Relaxed structures from a DFT study of EtOH adsorbed on fluorinated α-Al2O3(0001), with 5.1 terminal F and 5.1 bridging F per nm²

They can include metastable forms and reference structures, such as a clean host or a free molecule. Learned potentials proposed many of the starting structures, and made any amorphous part.

A slab (Al56C2F28H6O71), relaxed in r2SCAN+rVV10 with the first 42 atoms held:
163
Lattice="12.5758 0 0 -6.2879 10.891 0 0 0 32" pbc="T T F"
F 8.126 1.446 5.001
F 3.639 3.002 5.001
F -0.848 4.56 5
F 7.23 6.113 5.001
F 2.74 7.672 5
F -1.755 9.225 5
F 6.331 10.783 5
Al 0.031 0.167 6.603
Al 8.114 1.724 6.604
Al 3.624 3.28 6.603
Al -0.867 4.836 6.604
Al 7.217 6.391 6.604
Al 2.726 7.947 6.604
Al -1.766 9.503 6.603
F 8.436 0.029 7.319
F 3.944 1.585 7.319
F -0.547 3.14 7.318
F 7.538 4.697 7.318
F 3.046 6.253 7.318
F -1.444 7.808 7.318
F 6.639 9.364 7.318
O 11.106 0.622 7.385
O 1.325 1.072 7.357
O 6.614 2.178 7.385
O 9.409 2.628 7.357
O 2.123 3.734 7.385
O 4.918 4.184 7.357
O -2.368 5.29 7.385
O 0.427 5.74 7.357
O 5.716 6.846 7.385
O -4.065 7.295 7.357
O 1.225 8.402 7.385
O 4.02 8.852 7.357
O -3.267 9.957 7.385
O -0.472 10.407 7.357
Al 5.508 1.033 8.221
Al 1.017 2.589 8.221
Al 9.102 4.145 8.221
Al 4.61 5.701 8.221
Al 0.118 7.257 8.221
Al -4.372 8.813 8.221
Al 3.712 10.369 8.221
Al 2.665 0.471 8.541
Al 10.748 2.028 8.54
Al 6.257 3.584 8.543
Al 1.761 5.136 8.546
Al -2.728 6.692 8.544
Al 5.359 8.248 8.539
Al 0.865 9.803 8.543
O 4.291 0.11 9.469
O 6.814 0.526 9.488
O 9.612 0.898 9.465
O -0.202 1.665 9.47
O 2.323 2.082 9.489
O 5.12 2.456 9.468
O 7.883 3.22 9.465
O 10.409 3.634 9.488
O 0.624 4.01 9.473
O 3.39 4.777 9.47
O 5.914 5.196 9.486
O 8.714 5.566 9.465
O -1.101 6.334 9.47
O 1.423 6.747 9.488
O 4.22 7.124 9.467
O 6.98 7.896 9.457
O -3.064 8.311 9.48
O -0.27 8.679 9.471
O 2.493 9.442 9.469
O 5.015 9.861 9.488
O -4.761 10.239 9.466
Al 0.016 0.01 10.289
Al 8.103 1.568 10.284
Al 3.609 3.122 10.296
Al -0.89 4.679 10.312
Al 7.205 6.241 10.297
Al 2.708 7.783 10.291
Al -1.782 9.341 10.297
Al 5.375 1.032 10.818
Al 0.882 2.589 10.821
Al 8.968 4.146 10.829
Al 4.486 5.694 10.822
Al -0.027 7.247 10.83
Al -4.5 8.815 10.812
Al 3.581 10.361 10.813
O 8.356 0.132 11.646
O 11.154 0.509 11.629
O 6.659 2.073 11.63
O 9.186 2.482 11.647
O 2.17 3.624 11.633
O 7.451 4.806 11.632
O -2.309 5.169 11.628
O 5.765 6.735 11.63
O 8.282 7.178 11.612
O 1.272 8.289 11.633
O 6.561 9.479 11.643
O -3.216 9.858 11.628
O -0.692 10.265 11.65
O 1.104 0.933 11.652
O 3.867 1.695 11.656
O -0.627 3.245 11.669
O 4.698 4.038 11.655
O 0.204 5.593 11.656
O 2.969 6.359 11.652
O -1.535 7.913 11.663
O 3.798 8.708 11.656
Al 2.732 0.57 12.581
Al 10.813 2.121 12.575
Al 6.346 3.695 12.59
Al 1.822 5.234 12.576
Al -2.699 6.776 12.62
Al 5.439 8.336 12.562
Al 0.929 9.898 12.568
Al 12.473 0 12.878
Al 7.959 1.567 12.867
Al 3.481 3.12 12.887
Al -1.053 4.663 12.922
Al 7.104 6.225 12.899
Al 2.582 7.772 12.883
Al -1.914 9.339 12.887
O 6.878 0.411 13.732
O 2.371 1.978 13.741
O 5.969 5.091 13.734
F 8.672 5.792 13.651
O 1.478 6.64 13.738
O -3.014 8.227 13.75
O 5.081 9.743 13.735
F 9.546 0.989 13.754
O -0.427 1.5 13.77
F 5.039 2.566 13.822
O 7.668 3.062 13.78
O 10.449 3.495 13.784
F 0.544 4.116 13.821
O 3.169 4.631 13.765
O -1.31 6.191 13.775
F 4.142 7.234 13.815
O 6.76 7.751 13.755
F -0.337 8.796 13.804
O 2.272 9.284 13.776
F -4.832 10.348 13.799
O -2.207 10.863 13.766
Al 3.575 10.202 14.448
Al 5.378 0.878 14.499
Al 0.862 2.425 14.504
Al 4.469 5.54 14.503
Al -0.024 7.1 14.508
Al -4.523 8.64 14.519
Al 8.998 3.664 14.797
F 8.766 4.858 15.92
F 3.567 10.684 16.038
F 5.449 1.139 16.114
H 9.564 1.461 16.061
O 9.122 2.332 16.092
F 0.796 2.654 16.121
F 4.446 5.784 16.118
F -0.003 7.387 16.116
F -4.583 8.952 16.12
H 7.597 3.142 17.212
C 8.393 2.422 17.38
H 7.953 1.438 17.54
H 9.746 3.83 18.261
C 9.333 2.845 18.473
H 10.146 2.128 18.593
H 8.783 2.896 19.414

A slab (Al56C2F28H6O71), relaxed in r2SCAN+rVV10 with the first 42 atoms held:
163
Lattice="12.5758 0 0 -6.2879 10.891 0 0 0 32" pbc="T T F"
F 8.126 1.446 5.001
F 3.639 3.002 5.001
F -0.848 4.56 5
F 7.23 6.113 5.001
F 2.74 7.672 5
F -1.755 9.225 5
F 6.331 10.783 5
Al 0.031 0.167 6.603
Al 8.114 1.724 6.604
Al 3.624 3.28 6.603
Al -0.867 4.836 6.604
Al 7.217 6.391 6.604
Al 2.726 7.947 6.604
Al -1.766 9.503 6.603
F 8.436 0.029 7.319
F 3.944 1.585 7.319
F -0.547 3.14 7.318
F 7.538 4.697 7.318
F 3.046 6.253 7.318
F -1.444 7.808 7.318
F 6.639 9.364 7.318
O 11.106 0.622 7.385
O 1.325 1.072 7.357
O 6.614 2.178 7.385
O 9.409 2.628 7.357
O 2.123 3.734 7.385
O 4.918 4.184 7.357
O -2.368 5.29 7.385
O 0.427 5.74 7.357
O 5.716 6.846 7.385
O -4.065 7.295 7.357
O 1.225 8.402 7.385
O 4.02 8.852 7.357
O -3.267 9.957 7.385
O -0.472 10.407 7.357
Al 5.508 1.033 8.221
Al 1.017 2.589 8.221
Al 9.102 4.145 8.221
Al 4.61 5.701 8.221
Al 0.118 7.257 8.221
Al -4.372 8.813 8.221
Al 3.712 10.369 8.221
Al 2.66 0.468 8.546
Al 10.747 2.025 8.544
Al 6.257 3.58 8.54
Al 1.763 5.136 8.543
Al -2.725 6.694 8.541
Al 5.358 8.252 8.541
Al 0.868 9.807 8.543
O 4.289 0.108 9.47
O 6.813 0.528 9.486
O 9.611 0.898 9.465
O -0.202 1.666 9.47
O 2.321 2.079 9.488
O 5.119 2.456 9.467
O 7.877 3.229 9.457
O 10.41 3.643 9.48
O 0.628 4.011 9.471
O 3.391 4.775 9.469
O 5.913 5.194 9.488
O 8.713 5.572 9.466
O -1.099 6.334 9.469
O 1.425 6.75 9.489
O 4.222 7.121 9.466
O 6.984 7.889 9.47
O -3.066 8.306 9.489
O -0.269 8.679 9.469
O 2.493 9.443 9.465
O 5.019 9.857 9.488
O -4.765 10.233 9.473
Al 0.008 0.012 10.31
Al 8.103 1.574 10.298
Al 3.606 3.115 10.29
Al -0.884 4.674 10.297
Al 7.201 6.234 10.29
Al 2.714 7.792 10.285
Al -1.779 9.346 10.296
Al 5.385 1.025 10.822
Al 0.871 2.58 10.83
Al 8.973 4.147 10.812
Al 4.479 5.694 10.813
Al -0.014 7.255 10.819
Al -4.506 8.812 10.82
Al 3.578 10.37 10.83
O 8.35 0.136 11.636
O 11.165 0.503 11.625
O 6.664 2.066 11.631
O 9.179 2.511 11.611
O 2.17 3.621 11.632
O 7.458 4.811 11.644
O -2.319 5.19 11.627
O 0.206 5.597 11.649
O 2.967 6.354 11.648
O 5.763 6.733 11.631
O 1.27 8.296 11.634
O 3.796 8.704 11.648
O -3.219 9.847 11.633
O 1.103 0.926 11.656
O 3.867 1.691 11.652
O -0.637 3.246 11.663
O 4.696 4.041 11.656
O 8.29 7.156 11.652
O -1.522 7.919 11.655
O 6.561 9.469 11.667
O -0.69 10.262 11.657
Al 2.721 0.565 12.576
Al 10.774 2.108 12.62
Al 6.336 3.668 12.564
Al 1.826 5.23 12.568
Al -2.657 6.793 12.581
Al 5.424 8.348 12.574
Al 0.959 9.916 12.598
Al 8.002 1.557 12.9
Al 3.48 3.103 12.882
Al -1.016 4.671 12.887
Al 7.082 6.224 12.879
Al 2.569 7.788 12.869
Al -1.906 9.343 12.888
Al 6.134 10.889 12.918
F 9.57 1.128 13.649
O 6.869 0.422 13.737
O 2.376 1.972 13.738
O 10.459 3.56 13.749
O 5.977 5.077 13.737
O 1.486 6.633 13.733
O -3.018 8.202 13.741
O -0.412 1.524 13.773
F 5.041 2.567 13.812
O 7.657 3.084 13.755
F 0.56 4.127 13.807
O 3.169 4.614 13.774
F 8.64 5.681 13.8
O -1.31 6.195 13.763
F 4.152 7.215 13.765
O 6.759 7.724 13.77
F -0.347 8.789 13.821
O 2.287 9.278 13.792
O 5.061 9.722 13.776
F -4.845 10.34 13.821
O -2.22 10.854 13.766
Al 4.47 5.532 14.448
Al 5.367 0.873 14.504
Al 0.874 2.431 14.507
Al 8.951 3.973 14.519
Al -0.014 7.099 14.503
Al -4.527 8.649 14.501
Al 3.618 9.883 14.804
F 9.702 0.205 15.913
F 4.438 6.018 16.037
H 4.108 7.659 16.031
F 5.337 1.13 16.117
F 0.891 2.698 16.119
F 8.888 4.284 16.12
F 0.03 7.35 16.118
O 3.804 8.582 16.128
F -4.596 8.877 16.12
C 3.767 8.873 17.583
H 5.39 10.278 17.57
H 2.993 9.624 17.705
H 5.888 8.599 17.863
H 3.451 7.941 18.05
C 5.114 9.342 18.055
H 5.072 9.52 19.131

A slab (Al56C2F28H6O71), relaxed in r2SCAN+rVV10 with the first 42 atoms held:
163
Lattice="12.5758 0 0 -6.2879 10.891 0 0 0 32" pbc="T T F"
F 8.126 1.446 5.001
F 3.639 3.002 5.001
F -0.848 4.56 5
F 7.23 6.113 5.001
F 2.74 7.672 5
F -1.755 9.225 5
F 6.331 10.783 5
Al 0.031 0.167 6.603
Al 8.114 1.724 6.604
Al 3.624 3.28 6.603
Al -0.867 4.836 6.604
Al 7.217 6.391 6.604
Al 2.726 7.947 6.604
Al -1.766 9.503 6.603
F 8.436 0.029 7.319
F 3.944 1.585 7.319
F -0.547 3.14 7.318
F 7.538 4.697 7.318
F 3.046 6.253 7.318
F -1.444 7.808 7.318
F 6.639 9.364 7.318
O 11.106 0.622 7.385
O 1.325 1.072 7.357
O 6.614 2.178 7.385
O 9.409 2.628 7.357
O 2.123 3.734 7.385
O 4.918 4.184 7.357
O -2.368 5.29 7.385
O 0.427 5.74 7.357
O 5.716 6.846 7.385
O -4.065 7.295 7.357
O 1.225 8.402 7.385
O 4.02 8.852 7.357
O -3.267 9.957 7.385
O -0.472 10.407 7.357
Al 5.508 1.033 8.221
Al 1.017 2.589 8.221
Al 9.102 4.145 8.221
Al 4.61 5.701 8.221
Al 0.118 7.257 8.221
Al -4.372 8.813 8.221
Al 3.712 10.369 8.221
Al 2.662 0.469 8.544
Al 10.748 2.025 8.539
Al 6.254 3.58 8.543
Al 1.766 5.138 8.541
Al -2.727 6.696 8.541
Al 5.359 8.252 8.543
Al 0.863 9.803 8.546
O 4.289 0.11 9.47
O 6.813 0.523 9.488
O 9.61 0.901 9.467
O -0.207 1.673 9.457
O 2.325 2.088 9.48
O 5.12 2.455 9.471
O 7.882 3.219 9.468
O 10.404 3.638 9.488
O 0.629 4.016 9.466
O 3.393 4.778 9.469
O 5.916 5.194 9.488
O 8.714 5.565 9.465
O -1.101 6.333 9.47
O 1.424 6.75 9.489
O 4.221 7.123 9.468
O 6.984 7.887 9.464
O -3.065 8.301 9.488
O -0.274 8.677 9.473
O 2.492 9.444 9.47
O 5.016 9.864 9.486
O -4.76 10.233 9.465
Al 0.019 0.018 10.297
Al 8.098 1.559 10.29
Al 3.607 3.118 10.297
Al -0.883 4.678 10.289
Al 7.205 6.236 10.284
Al 2.711 7.79 10.296
Al -1.789 9.347 10.311
Al 5.363 1.024 10.829
Al 0.889 2.592 10.811
Al 8.971 4.138 10.812
Al 4.477 5.699 10.818
Al -0.016 7.256 10.821
Al -4.506 8.814 10.829
Al 3.588 10.361 10.821
O 11.155 0.511 11.63
O 1.096 0.955 11.612
O 6.662 2.066 11.632
O -0.626 3.255 11.643
O 2.173 3.635 11.627
O 4.697 4.042 11.649
O 7.458 4.799 11.646
O -2.321 5.177 11.629
O 5.761 6.74 11.63
O 8.287 7.148 11.646
O 1.272 8.291 11.633
O 6.553 9.473 11.633
O -3.208 9.837 11.626
O 8.358 0.135 11.651
O 3.855 1.69 11.662
O 9.188 2.485 11.655
O 0.206 5.6 11.652
O 2.968 6.363 11.655
O -1.525 7.913 11.668
O 3.8 8.706 11.656
O -0.694 10.261 11.656
Al 2.69 0.553 12.62
Al 10.829 2.113 12.562
Al 6.318 3.674 12.567
Al 1.834 5.237 12.581
Al -2.661 6.79 12.574
Al 5.448 8.361 12.592
Al 0.924 9.901 12.575
Al 12.494 0.002 12.899
Al 7.972 1.548 12.882
Al 3.476 3.116 12.886
Al -1.001 4.668 12.877
Al 7.06 6.233 12.866
Al 2.584 7.787 12.887
Al -1.952 9.332 12.92
O 6.867 0.416 13.737
O 2.376 2.004 13.749
O 10.47 3.52 13.734
O 5.979 5.077 13.73
O 1.472 6.646 13.741
O 5.071 9.758 13.735
F -4.802 10.461 13.651
F 9.532 1.01 13.813
O -0.427 1.528 13.754
F 5.052 2.572 13.804
O 7.661 3.059 13.774
F 0.557 4.125 13.799
O 3.183 4.64 13.765
F 8.645 5.658 13.759
O -1.325 6.168 13.769
F 4.142 7.233 13.821
O 6.772 7.727 13.781
O -3.026 8.164 13.781
F -0.354 8.784 13.82
O 2.271 9.299 13.765
O -2.208 10.858 13.773
Al 8.964 3.977 14.446
Al 5.365 0.876 14.507
Al 0.867 2.417 14.518
Al 4.48 5.545 14.5
Al -0.037 7.093 14.503
Al 3.571 10.208 14.503
Al -4.475 8.328 14.799
F -4.697 9.527 15.918
F 8.949 4.458 16.037
H 8.646 6.117 16.043
F 5.383 1.156 16.116
F 0.805 2.728 16.119
F 4.549 5.804 16.115
O 8.241 7.004 16.102
F -0.106 7.319 16.121
F 3.544 10.457 16.117
H 6.983 7.939 17.435
C 7.749 7.171 17.49
H 7.289 6.218 17.752
H -3.259 8.506 18.088
H -2.909 6.789 18.391
C -3.689 7.552 18.393
H -4.061 7.653 19.414

A slab (Al56C2F28H6O71), relaxed in r2SCAN+rVV10 with the first 42 atoms held:
163
Lattice="12.5758 0 0 -6.2879 10.891 0 0 0 32" pbc="T T F"
F 8.126 1.446 5.001
F 3.639 3.002 5.001
F -0.848 4.56 5
F 7.23 6.113 5.001
F 2.74 7.672 5
F -1.755 9.225 5
F 6.331 10.783 5
Al 0.031 0.167 6.603
Al 8.114 1.724 6.604
Al 3.624 3.28 6.603
Al -0.867 4.836 6.604
Al 7.217 6.391 6.604
Al 2.726 7.947 6.604
Al -1.766 9.503 6.603
F 8.436 0.029 7.319
F 3.944 1.585 7.319
F -0.547 3.14 7.318
F 7.538 4.697 7.318
F 3.046 6.253 7.318
F -1.444 7.808 7.318
F 6.639 9.364 7.318
O 11.106 0.622 7.385
O 1.325 1.072 7.357
O 6.614 2.178 7.385
O 9.409 2.628 7.357
O 2.123 3.734 7.385
O 4.918 4.184 7.357
O -2.368 5.29 7.385
O 0.427 5.74 7.357
O 5.716 6.846 7.385
O -4.065 7.295 7.357
O 1.225 8.402 7.385
O 4.02 8.852 7.357
O -3.267 9.957 7.385
O -0.472 10.407 7.357
Al 5.508 1.033 8.221
Al 1.017 2.589 8.221
Al 9.102 4.145 8.221
Al 4.61 5.701 8.221
Al 0.118 7.257 8.221
Al -4.372 8.813 8.221
Al 3.712 10.369 8.221
Al 2.66 0.468 8.546
Al 10.747 2.025 8.544
Al 6.257 3.58 8.54
Al 1.763 5.136 8.543
Al -2.725 6.694 8.541
Al 5.358 8.252 8.541
Al 0.868 9.807 8.543
O 4.289 0.109 9.47
O 6.812 0.529 9.486
O 9.612 0.899 9.465
O -0.202 1.666 9.471
O 2.321 2.079 9.488
O 5.118 2.456 9.467
O 7.878 3.228 9.457
O 10.41 3.643 9.48
O 0.628 4.011 9.471
O 3.391 4.775 9.469
O 5.913 5.193 9.488
O 8.713 5.572 9.466
O -1.099 6.334 9.469
O 1.424 6.75 9.488
O 4.222 7.122 9.465
O 6.984 7.889 9.47
O -3.067 8.305 9.489
O -0.27 8.679 9.468
O 2.493 9.443 9.465
O 5.019 9.857 9.489
O -4.765 10.233 9.473
Al 0.008 0.012 10.312
Al 8.103 1.574 10.297
Al 3.606 3.116 10.291
Al -0.884 4.674 10.297
Al 7.201 6.234 10.29
Al 2.713 7.792 10.284
Al -1.78 9.346 10.296
Al 5.384 1.026 10.822
Al 0.871 2.58 10.83
Al 8.974 4.147 10.812
Al 4.48 5.694 10.813
Al -0.014 7.255 10.818
Al -4.508 8.812 10.821
Al 3.578 10.37 10.829
O 8.35 0.138 11.632
O 11.165 0.501 11.628
O 6.664 2.067 11.63
O 9.18 2.511 11.613
O 2.17 3.622 11.633
O 7.459 4.811 11.643
O -2.318 5.191 11.628
O 0.206 5.598 11.65
O 2.966 6.355 11.646
O 5.765 6.732 11.629
O 1.269 8.296 11.631
O 3.796 8.705 11.648
O -3.22 9.847 11.633
O 1.102 0.926 11.657
O 3.867 1.691 11.652
O -0.637 3.246 11.664
O 4.696 4.041 11.656
O 8.29 7.156 11.652
O -1.522 7.919 11.656
O 6.559 9.469 11.67
O -0.692 10.262 11.656
Al 2.72 0.566 12.576
Al 10.775 2.108 12.621
Al 6.337 3.669 12.563
Al 1.827 5.231 12.568
Al -2.657 6.793 12.582
Al 5.423 8.345 12.576
Al 0.956 9.918 12.591
Al 8.003 1.558 12.899
Al 3.48 3.104 12.883
Al -1.015 4.671 12.887
Al 7.083 6.224 12.878
Al 2.569 7.791 12.867
Al -1.908 9.343 12.888
Al 6.133 10.887 12.922
O 6.867 0.423 13.734
F 9.571 1.125 13.651
O 2.376 1.972 13.738
O 5.979 5.076 13.735
O 1.488 6.634 13.732
O -3.019 8.201 13.741
O -0.412 1.523 13.775
F 5.04 2.566 13.815
O 7.658 3.083 13.755
O 10.46 3.56 13.75
F 0.561 4.129 13.805
O 3.171 4.616 13.776
F 8.642 5.681 13.8
O -1.309 6.195 13.766
F 4.156 7.213 13.755
O 6.759 7.723 13.77
F -0.351 8.79 13.822
O 2.279 9.285 13.781
O 5.059 9.719 13.784
F -4.846 10.339 13.821
O -2.221 10.854 13.765
Al 4.473 5.535 14.448
Al 5.367 0.872 14.503
Al 0.874 2.432 14.509
Al 8.951 3.973 14.519
Al -0.012 7.102 14.499
Al -4.527 8.648 14.504
Al 3.608 9.888 14.797
F 9.66 0.191 15.919
F 4.463 6.017 16.038
F 5.344 1.117 16.118
F 0.895 2.718 16.117
F 8.891 4.284 16.12
F 0.062 7.364 16.114
H 4.174 7.686 16.061
O 3.734 8.558 16.095
F -4.592 8.876 16.121
H 2.235 9.38 17.241
C 3.033 8.66 17.398
H 2.597 7.677 17.576
H 4.406 10.073 18.238
C 3.996 9.091 18.467
H 4.811 8.375 18.577
H 3.466 9.151 19.419
